| Crystal | Space group | System | Method | Remark | Electron affinity [eV] | measured |
|---|---|---|---|---|---|---|
| Sr2HfPbO6 | P21/c | (010) surface, 11.8 Å film | TASK | - | 3.3 | - |
| SrSO3 | P21/m | (010) surface, 5.3 Å film | r2SCAN meta-GGA | - | 1.3 | - |
| NaHClBr(010) | Cm, No. 8 | 6.6 Å film | GGA-PBEsol | - | 2.0 | - |
| K$_2$TeBr$_4$I$_2$(001) | C2/m, No. 12 | 6.4 Å film | r2SCAN meta-GGA | - | 3.9 | - |
| TaMoReSe$_6$ | - | Br atom occupying a Se lattice site ($\mathrm{Br_{Se}}$) (next to 1 Mo and 2 Re) in a sheet, 1 in 18 | MVS | doubtful | 4.4 | - |
| ZnInPS | R3m | (11-20) surface, 12.0 Å film | r2SCAN meta-GGA | - | 3.8 | - |
| As2SSe2 | R-3m | sheet, 2 layers | DFT-LDA | - | 4.8 | - |
| Ga4TeSeS2 | #6 | 2D sheet, thickness 1 layer | r2SCAN+D3(BJ) | doubtful | 3.6 | - |
| MgCdZn$_2$Se$_4$(010) | Cm, No. 8 | 6.2 Å film | HSE06 hybrid DFT | - | 3.4 | - |
| Ga$_2$Al$_3$As$_5$(010) | Cm, No. 8 | 4.0 Å film | GGA-PBEsol | - | 3.8 | - |
| magnesium metavanadate (MgV$_2$O$_6$) | C2/c, No. 15 | (001) surface, 10.8 Å film | r2SCAN+rVV10 | - | 5.5 | - |
| SC16 gallium(III) arsenide(001) | Pa$\bar{3}$, No. 205 | 3.5 Å film | MS2 | - | 3.8 | GaAs (F-43m): electron affinity 4.07 eV (300 K) |
| AgSbTe2 | C2/m | (010) surface, 8.6 Å film | HSE06 hybrid DFT | - | 4.0 | - |
| Ti2PdS6 | P-1 | sheet, 3 layers | rev-vdW-DF2 | - | 5.5 | - |
| Pt$_2$SSe$_3$ | - | nanosheet | HSEsol | doubtful | 4.5 | - |
| orthorhombic perovskite lutetium cobaltite(100) | - | 5.4 Å film | HSE06 hybrid DFT | - | 3.9 | - |